Simulation summary

HSE gives SrTi2SnO6 in Amm2 a calculated bandgap of 2.80 eV.
r²SCAN predicts that AlBCaO4 in No. 37 has a calculated bandgap of 5.46 eV.
r²SCAN gives K5Li2Te2 in No. 129 a calculated bandgap of 0.00 eV.
HSE gives N2WZn in No. 186 a calculated bandgap of 0.34 eV.
G0W0 with spin-orbit coupling gives HfPt2S6 in No. 162 a calculated bandgap of 2.03 eV.
r²SCAN gives TaO2Br in P6/mmm a calculated bandgap of 2.20 eV.
HSE gives AlN4PZn2 in No. 31 a calculated bandgap of 4.21 eV.
HSE predicts that BeCs2GeTe4 in No. 9 has a calculated bandgap of 1.05 eV.